monoclinic HfO2(001) on amorphous SiO2, mean line of the regular O atoms inside the monoclinic HfO2 in a stack | PBEsol ΔSCF on HSE06 geometries (remark: one small model of the interface) | core-level O 1s binding energy (from the valence band maximum of monoclinic HfO2, calibrated to one measured line): 528.53 eV
a regular Si-O bond near the interface of amorphous SiO2 on amorphous InGaZnO4, 0.1 Å into the amorphous InGaZnO4 from interface 2, total charge 0, reaction: Si-O + HF → Si-F + H-O | RPBE (remark: one path at one site in one model; may include a change elsewhere in the stack; not checked against measurements) | E$_{IS}$ relative to neutral site + HF(g): 0.74 eV | TS energy referenced to the separated reactants, neutral site and gas-phase HF: 1.98 eV | E$_{FS}$ relative to neutral site + HF(g): 0.95 eV
quartz (SiO$_{2}$) (#154), complex of C at the Si position and C at the Si position (C$_\text{Si}$–C$_\text{Si}$), charge +1, spin 1/2, about C1 symmetry, nucleus: C with 3 O at 1.20 to 1.34 Å, part of the defect, 2.62 Å from the atom with the most spin | DD-PBE0 on HSE06 geometries | ¹³C isotropic hyperfine parameter a$_{iso}$: -0.09 MHz | b(¹³C) (where A∥ = a + 2b): 0.94 MHz | integrated spin magnetization in the atom's Voronoi volume: -0.001 electrons
wurtzite GaN with La on 16.7% of the cation sites, (0001) film at +1% biaxial strain, one quasi-random Ga40La8N48 cell | DFT-PBEsol (remark: not checked against measurements) | thickness-extensional coupling factor squared, k_t²: 3.3 %
an isolated pair of neutral Mg and Ca atoms, lowest electronic state found, classical scattering by the repulsive part of the potential, by centre-of-mass energy | scalar-relativistic MP2 (remark: not checked against measurements; less sure, as one determinant describes the pair poorly) | diffusion cross section at 100 eV: 3.27 Å² | diffusion cross section at 300 eV: 1.63 Å² | diffusion cross section at 1000 eV: 0.722 Å² | diffusion cross section at 3000 eV: 0.305 Å²
non-crystalline In-Ga oxide of metal composition In:Ga = 3:1, In atom (bonded to 6 O at 2.13 to 2.32 Å), defect-free, melt-quenched sample 4 | HSE06 on r²SCAN geometries (remark: such values missed their lab check, which had only other elements; a learned potential made the glass; the sign means little, as η is near 1) | C_Q(¹¹⁵In): 174 MHz
tungstenite (WS$_{2}$) (#194), Bi at the W position (Bi$_\text{W}$) | DFT-HSE06 | Bi–S nearest-neighbour bond length for charge 0: 2.58 angstrom | off-center distance of the Bi dopant, charge state 0: 0.12 angstrom | Bi–S nearest-neighbour bond length for charge -1: 2.60 angstrom | off-center distance of the Bi dopant, charge state -1: 0.10 angstrom | Bi–S nearest-neighbour bond length for charge -2: 2.63 angstrom | off-center distance of the Bi dopant, charge state -2: 0.05 angstrom
GeS$_{2}$ (amorphous), reaction Ge-S + HF → Ge-F + H-S of one molecule with one Ge-S bond, scission of a representative 2.26 Å bond, with 4 S around the attacked germanium and 2 Ge subtending 82° at the leaving sulfur | PBE0-D3(BJ) on r²SCAN+rVV10 geometries (remark: barely checked against measurements; a learned potential made the glass; probably about 0.2 eV too low, to judge by coupled cluster on molecules) | transition-state energy relative to the gas-phase molecule and pristine glass: 1.25 eV | barrier height from the molecule's lowest-energy configuration adjacent to the bond: 1.14 eV